First-principles data

At the r²SCAN, for the best-conducting or the mean polarisation level, Ba3Mg2Cd3 (space group P63/mcm) (remark: above a zero of ε1 at 0.61 eV that is too damped to count) shows an energy of the first plasmon for the polarisation of highest conductivity or averaged over polarisations of 8.13 eV.
According to r²SCAN, for the best-conducting or the mean polarisation, Mn$_2$Ta Laves phase (remark: above a zero of ε1 at 0.35 eV that is too damped to count) has an energy of the first plasmon for the polarisation of highest conductivity or averaged over polarisations of 8.54 eV.
According to r²SCAN, for the best-conducting or the mean polarisation, Li2InAl (space group F-43m) (remark: above a zero of ε1 at 0.53 eV that is too damped to count) has an energy of the first plasmon for the polarisation of highest conductivity or averaged over polarisations of 12.36 eV.
At the r²SCAN, for the best-conducting or the mean polarisation level, monoclinic Ti$_5$HfN$_6$ (space group C2/m, no. 12) shows an energy of the first plasmon for the polarisation of highest conductivity or averaged over polarisations of 2.77 eV.
At the r²SCAN, for the best-conducting or the mean polarisation level, rhombohedral MoNb$_2$C$_2$Cl$_2$ (space group R$\bar{3}$m, no. 166) (remark: above a zero of ε1 at 0.52 eV that is too damped to count) shows an energy of the first plasmon for the polarisation of highest conductivity or averaged over polarisations of 10.77 eV.
According to PBEsol, for the best-conducting or the mean polarisation, orthorhombic Mo$_2$C$_8$O$_2$NCl$_4$ (space group Amm2, no. 38) (wavelength: 633, thickness: 10) has an energy of the first plasmon for the polarisation of highest conductivity or averaged over polarisations of 2.35 eV.
At the r²SCAN, for the best-conducting or the mean polarisation level, rhombohedral Y$_{13}$Li$_3$O$_{10}$N$_6$ (space group R3m, no. 160) shows an energy of the first plasmon for the polarisation of highest conductivity or averaged over polarisations of 1.95 eV.
At the r²SCAN, for the best-conducting or the mean polarisation level, cubic RuMgLa$_4$ (space group F$\bar{4}$3m, no. 216) shows an energy of the first plasmon for the polarisation of highest conductivity or averaged over polarisations of 10.19 eV.
According to r²SCAN, for the best-conducting or the mean polarisation, Ba3ScTe5 (space group P63/mcm) (remark: above a zero of ε1 at 1.64 eV that is too damped to count) has an energy of the first plasmon for the polarisation of highest conductivity or averaged over polarisations of 10.07 eV.
At the r²SCAN, for the best-conducting or the mean polarisation level, trigonal Mo$_4$W$_2$Nb$_3$ (space group P$\bar{3}$m1, no. 164) (remark: above a zero of ε1 at 2.28 eV that is too damped to count) shows an energy of the first plasmon for the polarisation of highest conductivity or averaged over polarisations of 10.97 eV.
At the r²SCAN, for the best-conducting or the mean polarisation level, hexagonal SrBa$_2$C$_6$F$_5$ (space group P6$_3$/mmc, no. 194) shows an energy of the first plasmon for the polarisation of highest conductivity or averaged over polarisations of 2.22 eV.
According to r²SCAN, for the best-conducting or the mean polarisation, tetragonal ThBiEr$_2$O$_4$ (space group P4/mmm, no. 123) has an energy of the first plasmon for the polarisation of highest conductivity or averaged over polarisations of 2.08 eV.
At the r²SCAN, for the best-conducting or the mean polarisation level, rhombohedral Ta$_2$Zn$_3$N$_3$ (space group R$\bar{3}$m, no. 166) (remark: above a zero of ε1 at 2.82 eV that is too damped to count) shows an energy of the first plasmon for the polarisation of highest conductivity or averaged over polarisations of 15.32 eV.
According to r²SCAN, for the best-conducting or the mean polarisation, orthorhombic V$_3$Sr$_4$C$_3$Cl$_4$F$_4$ (space group Cmcm, no. 63) (wavelength: 555, thickness: 200) (remark: above a zero of ε1 at 1.28 eV that is too damped to count) has an energy of the first plasmon for the polarisation of highest conductivity or averaged over polarisations of 16.51 eV.
According to PBEsol, for the best-conducting or the mean polarisation, Cs2LiCu5Se6 (space group P42/nnm) (wavelength: 555, thickness: 200) (remark: above a zero of ε1 at 1.92 eV that is too damped to count) has an energy of the first plasmon for the polarisation of highest conductivity or averaged over polarisations of 10.79 eV.
At the r²SCAN+rVV10, for the best-conducting or the mean polarisation level, Na3SnBi2 (space group Fmmm) (remark: above a zero of ε1 at 0.40 eV that is too damped to count) shows an energy of the first plasmon for the polarisation of highest conductivity or averaged over polarisations of 11.28 eV.
According to r²SCAN+rVV10, for the best-conducting or the mean polarisation, monoclinic AuPtTe$_4$ (space group P2/m, no. 10) has an energy of the first plasmon for the polarisation of highest conductivity or averaged over polarisations of 18.12 eV.
According to r²SCAN+rVV10, for the best-conducting or the mean polarisation, orthorhombic Ag$_3$Ba$_2$KTe$_6$ (space group Immm, no. 71) has an energy of the first plasmon for the polarisation of highest conductivity or averaged over polarisations of 1.97 eV.
At the r²SCAN, for the best-conducting or the mean polarisation level, monoclinic Hf$_6$Sc$_8$ZnN$_{15}$ (space group C2/m, no. 12) shows an energy of the first plasmon for the polarisation of highest conductivity or averaged over polarisations of 2.05 eV.
At the r²SCAN, for the best-conducting or the mean polarisation level, Li3MgHf8Zr4N16 (space group P4/mmm) shows an energy of the first plasmon for the polarisation of highest conductivity or averaged over polarisations of 2.07 eV.
At the r²SCAN, for the best-conducting or the mean polarisation level, monoclinic NbLi$_4$O$_4$ (space group P2/c, no. 13) (wavelength: 633, thickness: 10) (remark: above a zero of ε1 at 0.31 eV that is too damped to count) shows an energy of the first plasmon for the polarisation of highest conductivity or averaged over polarisations of 1.82 eV.
At the r²SCAN, for the best-conducting or the mean polarisation level, MgSc4Ti11N17 (space group P1) (wavelength: 633, thickness: 10) (remark: above a zero of ε1 at 1.73 eV that is too damped to count) shows an energy of the first plasmon for the polarisation of highest conductivity or averaged over polarisations of 12.33 eV.
At the r²SCAN, for the best-conducting or the mean polarisation level, orthorhombic AlK$_6$As$_2$ (space group Ibam, no. 72) (wavelength: 555, thickness: 200) (remark: above a zero of ε1 at 1.29 eV that is too damped to count) shows an energy of the first plasmon for the polarisation of highest conductivity or averaged over polarisations of 7.37 eV.
According to r²SCAN, for the best-conducting or the mean polarisation, orthorhombic Ni$_3$Ho$_2$Si$_5$ (space group Ibam, no. 72) (remark: above a zero of ε1 at 1.66 eV that is too damped to count) has an energy of the first plasmon for the polarisation of highest conductivity or averaged over polarisations of 18.24 eV.
At the r²SCAN, for the best-conducting or the mean polarisation level, tetragonal Y$_3$CaO$_2$N$_2$ (space group P4/mmm, no. 123) shows an energy of the first plasmon for the polarisation of highest conductivity or averaged over polarisations of 2.01 eV.
At the r²SCAN, for the best-conducting or the mean polarisation level, rhombohedral ZrMg$_4$N$_3$ (space group R$\bar{3}$m, no. 166) shows an energy of the first plasmon for the polarisation of highest conductivity or averaged over polarisations of 2.17 eV.
According to r²SCAN, for the best-conducting or the mean polarisation, cubic Al$_3$Ni$_2$Ge (space group Pn$\bar{3}$m, no. 224) (remark: above a zero of ε1 at 1.93 eV that is too damped to count) has an energy of the first plasmon for the polarisation of highest conductivity or averaged over polarisations of 17.16 eV.
At the r²SCAN, for the best-conducting or the mean polarisation level, monoclinic Sc$_3$S$_4$ (space group C2/m, no. 12) (remark: above a zero of ε1 at 0.93 eV that is too damped to count) shows an energy of the first plasmon for the polarisation of highest conductivity or averaged over polarisations of 19.06 eV.
According to r²SCAN, for the best-conducting or the mean polarisation, tetragonal Ga$_2$NiMgCu$_4$S$_8$ (space group I$\bar{4}$m2, no. 119) (wavelength: 555, thickness: 200) has an energy of the first plasmon for the polarisation of highest conductivity or averaged over polarisations of 1.66 eV.
According to r²SCAN, for the best-conducting or the mean polarisation, cubic CuPd$_3$Mg$_4$ (space group Im$\bar{3}$m, no. 229) (remark: above a zero of ε1 at 7.19 eV that is too damped to count) has an energy of the first plasmon for the polarisation of highest conductivity or averaged over polarisations of 12.17 eV.
At the r²SCAN, for the best-conducting or the mean polarisation level, Ti8Ta5N15 (space group P-1) (remark: above a zero of ε1 at 0.61 eV that is too damped to count) shows an energy of the first plasmon for the polarisation of highest conductivity or averaged over polarisations of 15.27 eV.
At the r²SCAN, for the best-conducting or the mean polarisation level, tetragonal IrCa$_4$Sr (space group I4/m, no. 87) (remark: above a zero of ε1 at 4.34 eV that is too damped to count) shows an energy of the first plasmon for the polarisation of highest conductivity or averaged over polarisations of 5.71 eV.